Calculated properties

PET-OMAD-S (machine-learned potential) gives the (10-11) surface of As3P in R-3m (21.7 Å film) a surface formation energy of 0.3 J m-2.

PET-OMat-S (machine-learned potential) gives chalcopyrite CuGaSe2 (110) in I-42d, #122 (4.0 Å film) a surface formation energy of 0.3 J m-2.